DFT results

compound, system, functional, result
aqueous [Ca(C2HO4)(H2O)6]⁺, "dodecahedral, singlet, ligand bound by 2 carboxyl O, protonated at carboxyl O; ligand, in any protonation state: oxalate", B3LYP-D4/C-PCM with no outer waters, O-H bond distance (most positive H) 0.983 Å; vibrational ZPE 469.2 kJ mol⁻¹; Ca coordination number 8
Ge(C₂H₃NO₂)(OH)₄²⁻ (aq), "octahedral, singlet, ligand bound by 1 O on N and 1 carbonyl O; ligand, in any protonation state: acetohydroxamate", B3LYP-D4/C-PCM with no outer waters, O-H bond distance (most positive H) 0.967 Å; vibrational ZPE 284.3 kJ mol⁻¹; Ge coordination number 6